Computed values

According to LAK ΔSCF on r²SCAN geometries, a Zn atom (neighbours O at 1.94, 1.94, 1.98 and 2.07 Å; nearest metal Ga at 2.97 Å; 2.38 Å from the defect) at interstitial H (charge +1; as a hydroxyl; nearest metals Zn at 2.4 Å, Zn at 2.5 Å, In at 2.6 Å, Zn at 2.7 Å and Zn at 3.0 Å) in amorphous phase of In-Ga-Zn-O with 1:3:2 cation stoichiometry (remark: not checked against measurements; a learned potential made the glass; without the cell's charged background, about 0.2 eV higher per unit of positive charge) has a XPS chemical shift ΔEb of the Zn 2p level relative to its mean in the defect-free film of -0.01 eV.
According to r²SCAN+rVV10, Hf(MeCp)2Me(OMe) adsorbed on Si(100)-(2×1), with one OH and one H on each dimer, and every OH on the same side of the row (coverage 0.42 per nm², intact) (remark: not checked against measurements) has an adsorption energy, negative when adsorption is favourable of -0.95 eV.